Simulation summary

[PBE+D3(BJ)] Sn2S3Se (Pm), sheet, 4 layers: average nearest-neighbour interatomic distance = 2.608 Å, height difference Δz between the highest and lowest atoms = 20.81 Å, average spacing between neighboring layers = 5.935 Å
[PBE+D3(BJ)] InGaSe2 (P63mc), sheet, 1 layer: average nearest-neighbour interatomic distance = 2.572 Å, height difference Δz between the highest and lowest atoms = 5.127 Å, lattice parameter a = 3.891 Å
[PBE] LiBO2 (I-42d), (110) surface, 7.4 Å film: average nearest-neighbour interatomic distance = 1.554 Å, geometric slab thickness excluding atomic radii = 6.508 Å, smallest interatomic separation = 1.324 Å
[PBEsol] (0001) ilmenite-type ZnSnO₃ surface (R3̄), 14.0 Å film: average nearest-neighbour interatomic distance = 1.993 Å, geometric slab thickness excluding atomic radii = 11.93 Å, smallest interatomic separation = 1.886 Å
[PBE] PtNiAl3 (P3m1), (11-20) surface, 4.1 Å film: average nearest-neighbour interatomic distance = 2.494 Å, geometric slab thickness excluding atomic radii = 2.179 Å, smallest interatomic separation = 2.478 Å
[PBEsol] (010) AgCuSnSe₃ surface (Cm), 8.3 Å film: average nearest-neighbour interatomic distance = 2.447 Å, geometric slab thickness excluding atomic radii = 6.807 Å, smallest interatomic separation = 2.308 Å
[PBEsol] (101̄0) Cs₃RbBr₂I₂ surface (R3̄m), 4.5 Å film: average nearest-neighbour interatomic distance = 3.383 Å, geometric slab thickness excluding atomic radii = 5.262 Å, smallest interatomic separation = 3.200 Å
[PBEsol] NaScSi2O6 (C2/c), (001) surface, 10.3 Å film: average nearest-neighbour interatomic distance = 1.703 Å, geometric slab thickness excluding atomic radii = 9.913 Å, smallest interatomic separation = 1.560 Å
[PBE] HfZrO4 (Cmmm), (010) surface, 6.9 Å film: average nearest-neighbour interatomic distance = 2.005 Å, geometric slab thickness excluding atomic radii = 6.367 Å, smallest interatomic separation = 1.933 Å
[PBE] (001) tetragonal WSi₂ surface, 15.7 Å film: average nearest-neighbour interatomic distance = 2.584 Å, geometric slab thickness excluding atomic radii = 14.30 Å, smallest interatomic separation = 2.552 Å
[PBE] (010) Ca₂PtZn surface (Amm2), 8.4 Å film: average nearest-neighbour interatomic distance = 2.735 Å, geometric slab thickness excluding atomic radii = 6.481 Å, smallest interatomic separation = 2.533 Å
[PBEsol] (001) β-FeP₄ surface (C2/c), 19.2 Å film (remark: doubtful): average nearest-neighbour interatomic distance = 2.185 Å, geometric slab thickness excluding atomic radii = 17.43 Å, smallest interatomic separation = 2.103 Å
[PBEsol] (112̄0) MgGeN₂ surface (R3̄m), 4.4 Å film: average nearest-neighbour interatomic distance = 2.004 Å, geometric slab thickness excluding atomic radii = 3.057 Å, smallest interatomic separation = 1.913 Å
[PBEsol] (101̄0) AuCuSn₂ surface (P3̄m1), 3.7 Å film: average nearest-neighbour interatomic distance = 2.615 Å, geometric slab thickness excluding atomic radii = 1.887 Å, smallest interatomic separation = 2.614 Å
[PBE] Zn, slab cut parallel to the (101̄0) plane, about 12 Å thick, with Ag for the outermost Zn: average nearest-neighbour interatomic distance = 2.656 Å, height difference Δz between the highest and lowest atoms = 10.01 Å
[PBEsol] ScInN₂, slab cut parallel to the (112̄0) plane, about 7 Å thick, with Ga for the outermost Sc: average nearest-neighbour interatomic distance = 1.970 Å, height difference Δz between the highest and lowest atoms = 5.309 Å, minimum distance d_min from a substitution site to any atom in the rest of the slab = 1.848 Å
[r2SCAN] AlAs (Pa-3), (001) surface, 10.4 Å film: average nearest-neighbour interatomic distance = 2.399 Å, geometric slab thickness excluding atomic radii = 8.976 Å, smallest interatomic separation = 2.374 Å
[PBE+D3(BJ)] SrBi₂O₄ (C2/m), 2D sheet, 1 layer: average nearest-neighbour interatomic distance = 2.149 Å, height difference Δz between the highest and lowest atoms = 6.788 Å, lattice parameter a = 4.357 Å, lattice constant b = 6.036 Å
[PBE+D3(BJ)] TiSnS₂Se₂ (C2/m), 2D sheet, 1 layer: average nearest-neighbour interatomic distance = 2.526 Å, height difference Δz between the highest and lowest atoms = 3.279 Å, lattice parameter a = 3.523 Å, lattice constant b = 6.424 Å
[r2SCAN+D3(BJ)] 2H-WS₂ (P6₃/mmc), 2D sheet, 1 layer: average nearest-neighbour interatomic distance = 2.407 Å, height difference Δz between the highest and lowest atoms = 3.124 Å, lattice parameter a = 3.172 Å
[PBE] (110) cubic GaAs surface, 16.3 Å film: average nearest-neighbour interatomic distance = 2.477 Å, geometric slab thickness excluding atomic radii = 14.72 Å, smallest interatomic separation = 2.457 Å
[PBE+D3(BJ)] B₂S₂Te (P3̄m1), 2D sheet, 1 layer: average nearest-neighbour interatomic distance = 2.050 Å, height difference Δz between the highest and lowest atoms = 6.471 Å, lattice parameter a = 3.103 Å
[PBEsol] (111) L12 Au₃Cu surface, 6.9 Å film: average nearest-neighbour interatomic distance = 2.747 Å, geometric slab thickness excluding atomic radii = 4.646 Å, smallest interatomic separation = 2.708 Å
[PBE+D3(BJ)] CdI2-type PtSe₂, 2D sheet, 2 layers: average nearest-neighbour interatomic distance = 2.518 Å, height difference Δz between the highest and lowest atoms = 7.607 Å, average spacing between neighboring layers = 4.976 Å